Relaxed structures from a DFT study of (CH3)3CNH2 adsorbed on Mo(110) precovered with 8.0 Cl per nm²

They can include metastable forms and reference structures, such as a clean host or a free molecule. Learned potentials proposed many of the starting structures, and made any amorphous part.

A slab (C4Cl9H11Mo64N), relaxed in rev-vdW-DF2 with the first 32 atoms held:
89
Lattice="10.9074 0 0 -3.6358 10.2836 0 0 0 27.5" pbc="T T F"
Mo 0 0 6
Mo 2.727 0 6
Mo 5.454 0 6
Mo 8.181 0 6
Mo -0.909 2.571 6
Mo 1.818 2.571 6
Mo 4.545 2.571 6
Mo 7.272 2.571 6
Mo -1.818 5.142 6
Mo 0.909 5.142 6
Mo 3.636 5.142 6
Mo 6.363 5.142 6
Mo -2.727 7.713 6
Mo 0 7.713 6
Mo 2.727 7.713 6
Mo 5.454 7.713 6
Mo 0.909 1.285 8.226
Mo 3.636 1.285 8.226
Mo 6.363 1.285 8.226
Mo 9.089 1.285 8.226
Mo 0 3.856 8.226
Mo 2.727 3.856 8.226
Mo 5.454 3.856 8.226
Mo 8.181 3.856 8.226
Mo -0.909 6.427 8.226
Mo 1.818 6.427 8.226
Mo 4.545 6.427 8.226
Mo 7.272 6.427 8.226
Mo -1.818 8.998 8.226
Mo 0.909 8.998 8.226
Mo 3.636 8.998 8.226
Mo 6.363 8.998 8.226
Mo 1.817 2.571 10.447
Mo 6.349 5.147 10.441
Mo 2.738 7.702 10.441
Mo 8.169 7.724 10.445
Mo 4.558 10.277 10.444
Mo 2.731 0.003 10.457
Mo 5.429 0.017 10.48
Mo -0.907 2.576 10.459
Mo 4.542 2.567 10.457
Mo 7.272 2.571 10.462
Mo -1.795 5.125 10.482
Mo 0.906 5.139 10.458
Mo 3.651 5.164 10.453
Mo -0.001 7.713 10.461
Mo 5.455 7.713 10.546
Mo 7.259 10.266 10.46
Mo 6.394 1.249 12.538
Mo 0.934 1.32 12.532
Mo 2.705 3.824 12.523
Mo 8.149 3.893 12.541
Mo -0.952 6.444 12.538
Mo 0.957 8.98 12.539
Mo 9.126 1.306 12.665
Mo 5.422 3.835 12.664
Mo 1.809 6.394 12.664
Mo 4.509 6.376 12.655
Mo 7.334 6.378 12.686
Mo -1.808 9.041 12.666
Mo 3.569 9.04 12.682
Mo 6.396 9.05 12.657
Mo 3.577 1.325 12.925
Mo 0.059 3.815 12.923
Cl 5.36 2.102 14.61
Cl 1.839 2.615 14.587
Cl 9.181 3.037 14.617
Cl 5.835 5.453 14.592
Cl 0.197 5.759 14.61
Cl 3.2 7.317 14.592
Cl 7.708 8.087 14.573
Cl -0.2 9.668 14.599
Cl 5.057 9.964 14.591
H 0.053 1.452 16.705
H 6.904 10.153 16.71
N 0.438 0.502 16.75
H 3.03 1.017 17.154
H -1.374 8.899 17.219
H 2.061 2.299 17.926
C 1.163 0.313 18.025
C 2.378 1.247 18.009
H -2.882 8.455 18.059
C -2.016 9.136 18.079
H 2.963 1.143 18.935
H -1.453 8.938 19.003
C 0.278 0.629 19.243
H -0.07 1.673 19.207
H 6.664 10.258 19.258
H 0.824 0.485 20.189

A slab (C4Cl9H11Mo64N), relaxed in rev-vdW-DF2 with the first 32 atoms held:
89
Lattice="10.9074 0 0 -3.6358 10.2836 0 0 0 27.5" pbc="T T F"
Mo 0 0 6
Mo 2.727 0 6
Mo 5.454 0 6
Mo 8.181 0 6
Mo -0.909 2.571 6
Mo 1.818 2.571 6
Mo 4.545 2.571 6
Mo 7.272 2.571 6
Mo -1.818 5.142 6
Mo 0.909 5.142 6
Mo 3.636 5.142 6
Mo 6.363 5.142 6
Mo -2.727 7.713 6
Mo 0 7.713 6
Mo 2.727 7.713 6
Mo 5.454 7.713 6
Mo 0.909 1.285 8.226
Mo 3.636 1.285 8.226
Mo 6.363 1.285 8.226
Mo 9.089 1.285 8.226
Mo 0 3.856 8.226
Mo 2.727 3.856 8.226
Mo 5.454 3.856 8.226
Mo 8.181 3.856 8.226
Mo -0.909 6.427 8.226
Mo 1.818 6.427 8.226
Mo 4.545 6.427 8.226
Mo 7.272 6.427 8.226
Mo -1.818 8.998 8.226
Mo 0.909 8.998 8.226
Mo 3.636 8.998 8.226
Mo 6.363 8.998 8.226
Mo 5.457 0.003 10.45
Mo 1.816 2.578 10.443
Mo 7.285 2.574 10.407
Mo 9.983 2.569 10.411
Mo -1.809 5.122 10.434
Mo 0.896 5.13 10.414
Mo 2.723 7.693 10.444
Mo 4.551 10.283 10.426
Mo 10.892 0.006 10.471
Mo 4.542 2.57 10.486
Mo 3.643 5.161 10.462
Mo 6.36 5.151 10.5
Mo -0.005 7.697 10.481
Mo 5.439 7.721 10.505
Mo 8.173 7.731 10.513
Mo -0.907 10.281 10.52
Mo 8.988 1.32 12.542
Mo -0.023 3.878 12.523
Mo 6.305 1.288 12.609
Mo 5.555 3.788 12.571
Mo 2.725 3.862 12.604
Mo 1.851 6.366 12.57
Mo 7.403 6.379 12.564
Mo -1.823 9.014 12.626
Mo 3.642 8.984 12.569
Mo 3.616 1.312 12.664
Mo 0.843 1.354 12.653
Mo -0.919 6.438 12.727
Mo 0.908 9.045 12.694
Mo 8.163 3.843 12.773
Mo 4.509 6.43 12.826
Mo 6.303 9.042 12.81
Cl 4.792 10.169 14.547
Cl 5.003 0.479 14.613
Cl 2.287 2.312 14.581
Cl 4.516 4.568 14.64
Cl 0.316 5.178 14.606
Cl 6.312 7.175 14.618
Cl 2.953 7.449 14.585
Cl -0.556 8.129 14.593
Cl -3.028 9.993 14.584
N 8.124 4.246 15.098
H 8.828 4.997 15.123
H 7.221 4.738 15.161
H 9.715 2.126 15.483
H 7.049 1.832 15.686
C 9.591 2.711 16.404
C 8.268 3.474 16.397
C 7.08 2.532 16.527
H 6.129 3.087 16.543
H -0.458 3.392 16.49
H 9.616 2.02 17.261
H -1.829 5.222 17.433
H 7.156 1.954 17.46
C 8.25 4.503 17.537
H 7.301 5.064 17.549
H 8.359 3.998 18.508

A slab (C4Cl9H11Mo64N), relaxed in rev-vdW-DF2 with the first 32 atoms held:
89
Lattice="10.9074 0 0 -3.6358 10.2836 0 0 0 27.5" pbc="T T F"
Mo 0 0 6
Mo 2.727 0 6
Mo 5.454 0 6
Mo 8.181 0 6
Mo -0.909 2.571 6
Mo 1.818 2.571 6
Mo 4.545 2.571 6
Mo 7.272 2.571 6
Mo -1.818 5.142 6
Mo 0.909 5.142 6
Mo 3.636 5.142 6
Mo 6.363 5.142 6
Mo -2.727 7.713 6
Mo 0 7.713 6
Mo 2.727 7.713 6
Mo 5.454 7.713 6
Mo 0.909 1.285 8.226
Mo 3.636 1.285 8.226
Mo 6.363 1.285 8.226
Mo 9.089 1.285 8.226
Mo 0 3.856 8.226
Mo 2.727 3.856 8.226
Mo 5.454 3.856 8.226
Mo 8.181 3.856 8.226
Mo -0.909 6.427 8.226
Mo 1.818 6.427 8.226
Mo 4.545 6.427 8.226
Mo 7.272 6.427 8.226
Mo -1.818 8.998 8.226
Mo 0.909 8.998 8.226
Mo 3.636 8.998 8.226
Mo 6.363 8.998 8.226
Mo 10.897 0.009 10.433
Mo 1.826 2.579 10.45
Mo 7.29 2.561 10.45
Mo 0.895 5.142 10.438
Mo 2.739 7.703 10.447
Mo 2.739 0.024 10.466
Mo 5.455 0.003 10.461
Mo 8.203 0.002 10.469
Mo 4.525 2.587 10.455
Mo 9.997 2.554 10.469
Mo -1.808 5.114 10.451
Mo 6.351 5.143 10.485
Mo 3.62 5.171 10.486
Mo -2.715 7.708 10.459
Mo -0.008 7.686 10.469
Mo 5.437 7.711 10.461
Mo 7.344 6.381 12.499
Mo 0.942 1.255 12.648
Mo 6.287 1.372 12.552
Mo 2.727 3.824 12.576
Mo 5.531 3.784 12.575
Mo -0.045 3.935 12.553
Mo -1.836 8.966 12.574
Mo 0.922 9.044 12.572
Mo 3.656 9.02 12.628
Mo 6.407 8.959 12.639
Mo 9.053 1.292 12.698
Mo 1.746 6.451 12.661
Mo 3.623 1.251 12.753
Mo 8.203 3.835 12.783
Mo -0.903 6.467 12.765
Mo 4.515 6.509 12.806
Cl 10.491 0.341 14.532
Cl 7.428 0.495 14.518
Cl 2.21 2.281 14.594
Cl 4.421 4.604 14.573
Cl 0.426 5.3 14.632
Cl 6.254 7.26 14.563
Cl 3.025 7.485 14.59
Cl -1.541 7.864 14.786
Cl 0.703 10.195 14.766
N 8.053 4.414 15.098
H 7.195 4.982 15.061
H 8.806 5.115 15.078
H 9.113 1.985 15.97
H 6.492 2.414 15.981
H -0.703 3.341 16.338
C 8.084 3.82 16.497
C 9.256 2.856 16.616
C 6.751 3.128 16.774
H 5.935 3.862 16.853
H -1.674 5.5 17.303
H 7.465 5.735 17.359
C 8.27 4.993 17.473
H 9.344 2.504 17.655
H 6.807 2.581 17.726
H 8.254 4.628 18.51

A slab (Cl9Mo64), relaxed in rev-vdW-DF2 with the first 32 atoms held:
73
Lattice="10.9074 0 0 -3.6358 10.2836 0 0 0 27.5" pbc="T T F"
Mo 0 0 6
Mo 2.727 0 6
Mo 5.454 0 6
Mo 8.181 0 6
Mo -0.909 2.571 6
Mo 1.818 2.571 6
Mo 4.545 2.571 6
Mo 7.272 2.571 6
Mo -1.818 5.142 6
Mo 0.909 5.142 6
Mo 3.636 5.142 6
Mo 6.363 5.142 6
Mo -2.727 7.713 6
Mo 0 7.713 6
Mo 2.727 7.713 6
Mo 5.454 7.713 6
Mo 0.909 1.285 8.226
Mo 3.636 1.285 8.226
Mo 6.363 1.285 8.226
Mo 9.089 1.285 8.226
Mo 0 3.856 8.226
Mo 2.727 3.856 8.226
Mo 5.454 3.856 8.226
Mo 8.181 3.856 8.226
Mo -0.909 6.427 8.226
Mo 1.818 6.427 8.226
Mo 4.545 6.427 8.226
Mo 7.272 6.427 8.226
Mo -1.818 8.998 8.226
Mo 0.909 8.998 8.226
Mo 3.636 8.998 8.226
Mo 6.363 8.998 8.226
Mo 10.9 0.005 10.431
Mo -0.883 2.535 10.446
Mo 7.289 2.564 10.441
Mo -1.808 5.113 10.441
Mo 0.895 5.139 10.444
Mo 2.734 0.025 10.47
Mo 5.454 0.005 10.463
Mo 8.205 0.003 10.472
Mo 1.829 2.577 10.45
Mo 4.518 2.596 10.453
Mo 3.616 5.176 10.492
Mo 6.33 5.163 10.475
Mo -2.723 7.705 10.474
Mo -0.012 7.685 10.477
Mo 2.74 7.707 10.457
Mo 5.436 7.716 10.479
Mo 6.283 1.395 12.55
Mo 7.347 6.336 12.546
Mo 2.733 3.832 12.589
Mo 5.54 3.803 12.589
Mo 8.196 3.849 12.57
Mo -0.036 3.921 12.556
Mo -1.847 8.969 12.575
Mo 0.924 9.034 12.58
Mo 3.641 9.042 12.644
Mo 3.624 1.248 12.741
Mo 0.921 1.262 12.66
Mo 9.074 1.285 12.696
Mo 1.729 6.455 12.681
Mo 6.389 8.971 12.66
Mo -0.933 6.449 12.807
Mo 4.507 6.516 12.823
Cl 7.42 0.622 14.542
Cl 6.258 7.253 14.546
Cl 10.472 0.387 14.564
Cl 2.221 2.266 14.58
Cl 4.407 4.602 14.569
Cl 0.392 5.284 14.627
Cl 3.024 7.506 14.595
Cl -1.54 7.876 14.772
Cl 0.704 10.193 14.753
